At the DFT-LDA level, indium replacing tin in intermetallic Rh7Sn (Fm-3m) (1/4 substitution) shows a density of states within about 0.4 eV of the Fermi level of 1.117 states/eV per atom.